Calculated properties

Formula & Symmetry & System & Method & Result \\
\hline
PtCoO2 & R-3m & (11-20) surface, 7.0 Å film & PBEsol & density of states within about 0.2 eV of the Fermi energy 0.530 states/eV per atom \\
NiCdSn₂ & P-3m1 & - & PBEsol & density of states within about 0.2 eV of the Fermi energy 0.407 states/eV per atom; Fermi-surface average of vF 8.286 10⁵ m/s; Hill-averaged shear modulus GH 36.70 GPa; Hill Young's modulus EH 95.60 GPa; C11 132.2 GPa; C12 59.32 GPa \\
(100)-oriented tetragonal rutile vanadium(IV) oxide surface & - & film 6.8 angstroms in thickness & PBEsol & density of states within about 0.2 eV of the Fermi energy 0.428 states/eV per atom; spin polarisation near the Fermi level 76.00 %; largest on-site spin moment 1.443 μ_B \\
(10-10)-oriented L11 PtCu surface & - & film 5.4 angstroms in thickness & PBEsol & density of states within about 0.2 eV of the Fermi energy 0.809 states/eV per atom \\